We ran RPBE ΔSCF on r2SCAN+rVV10 geometries on a surface Ir atom (bonded to 9 Ir, and to C of the adsorbate; 0.1 Å above the adsorbate-free surface's top heavy atom; one of 3 alike) beside intact adsorbed CF on adsorbate-free Ir(111) (at a coverage of 0.98/nm²) (remark: its lab check passed, but had no case like this) and found that its binding energy of the Ir 4f7/2 photoemission line (zero at the Fermi level, calibrated using one measured line) is 60.55 eV and its Ir 4f7/2 core-level shift with respect to the substrate line is -0.26 eV.